Calculated properties

AlGa3N3As (P3m1, #156), neutral gallium antisite on the arsenic site, 32-atom cell, from the pure elements by PBE+D3(BJ) (remark: doubtful: it includes the strain energy of another functional's geometry) -> ΔEf -0.33 eV
NbZrCN (P4/mmm, #123), neutral carbon vacancy, 32-atom cell, from the pure elements by r²SCAN+rVV10 (remark: doubtful: it includes the strain energy of another functional's geometry) -> ΔEf 1.11 eV